DFT results

formula; space group; functional; density of states N(E) averaged over approximately EF ± 0.2 eV [states/eV per atom]
Hf3Ni2Cu; P4/mmm, No. 123; MS-PBEl; 0.953